Formula  Symmetry  System  Method  Result
rhombohedral Al<sub>5</sub>AsSb<sub>4</sub>  R3m, #160  uniaxial strain ∥ [1-100]: +3%  DFT (PBEsol)  lowest zone-centre optic mode frequency (negative when imaginary) 36.83 1/cm
trigonal HgS<sub>2</sub>Zn  P3m1, #156  -  r2SCAN meta-GGA  lowest zone-centre optic mode frequency (negative when imaginary) 18.54 1/cm
MgCdZnS3  P1  on the lattice of MgCdZnSe3  DFT (PBEsol)  lowest zone-centre optic mode frequency (negative when imaginary) 59.80 1/cm; relative permittivity ε<sub>r</sub> (electronic contribution, averaged over directions) 5.540; long-wavelength index of refraction (isotropic average) 2.354
monoclinic AsHgI<sub>3</sub>Zn<sub>2</sub>  Pm, #6  -  r2SCAN meta-GGA  lowest zone-centre optic mode frequency (negative when imaginary) 23.05 1/cm
orthorhombic HfNi<sub>5</sub>  Cmmm, #65  biaxial ε<sub>∥</sub> = +1.5%, (100) plane  PET-OMAD-S (machine-learned potential)  lowest zone-centre optic mode frequency (negative when imaginary) 127.8 1/cm
tetragonal HgPtW  P4/nmm, #129  at the lattice parameters of WPtAg  r2SCAN meta-GGA  lowest zone-centre optic mode frequency (negative when imaginary) 15.92 1/cm
AgPS  Pnma  +1.2% biaxial strain in the (001) plane  PET-OMAD-S (machine-learned potential)  lowest zone-centre optic mode frequency (negative when imaginary) 22.57 1/cm
3R-niobium disulfide  -  +1.5% shear deformation between [11-20] and [1-100]  GFN1-xTB (tight binding)  lowest zone-centre optic mode frequency (negative when imaginary) 153.8 1/cm
rhombohedral AlGa<sub>3</sub>P<sub>2</sub>Sb<sub>2</sub>  R3m, #160  -  r2SCAN meta-GGA  lowest zone-centre optic mode frequency (negative when imaginary) 43.18 1/cm
cubic HfPRh  F-43m, #216  -  r2SCAN meta-GGA  lowest zone-centre optic mode frequency (negative when imaginary) 209.9 1/cm; linear birefringence (e-ray index minus o-ray index) 0.000
monoclinic Hg<sub>2</sub>S<sub>3</sub>Zn  Cc, #9  -  DFT (PBEsol)  lowest zone-centre optic mode frequency (negative when imaginary) 26.09 1/cm
tetragonal CdFe<sub>2</sub>Ti<sub>8</sub>Zn  I4/mmm, #139  +1.5% [001] uniaxial strain, lateral dimensions fixed  PET-OMat-S (machine-learned potential)  lowest zone-centre optic mode frequency (negative when imaginary) 96.64 1/cm
trigonal Mg<sub>2</sub>O<sub>8</sub>P<sub>2</sub>Sr  P-3, #147  -  r2SCAN+D4  lowest zone-centre optic mode frequency (negative when imaginary) 73.47 1/cm; relative permittivity ε<sub>r</sub> (electronic contribution, averaged over directions) 2.360; long-wavelength index of refraction (isotropic average) 1.536; linear birefringence (e-ray index minus o-ray index) 0.003
rock-salt yttrium nitride  Fm-3m, #225  +1.2% shear deformation between [001] and [110]  rVV10  lowest zone-centre optic mode frequency (negative when imaginary) 183.2 1/cm
orthorhombic AlVO<sub>4</sub> (aluminum vanadate)  Cmcm, #63  -  r2SCAN meta-GGA  lowest zone-centre optic mode frequency (negative when imaginary) 189.7 1/cm; mean phonon thermal conductivity κ<sub>ph</sub> at a temperature of 300 K 22.56 W m⁻¹ K⁻¹; average lattice thermal conductivity of the isotopically pure crystal at room temperature 22.60 W m⁻¹ K⁻¹
tetragonal MgC<sub>2</sub> (magnesium acetylide)  P4<sub>2</sub>/mnm, #136  biaxial ε<sub>∥</sub> = -0.8%, (110) plane  r2SCAN meta-GGA  lowest zone-centre optic mode frequency (negative when imaginary) -119.7 1/cm; relative permittivity ε<sub>r</sub> (electronic contribution, averaged over directions) 3.933; long-wavelength index of refraction (isotropic average) 1.983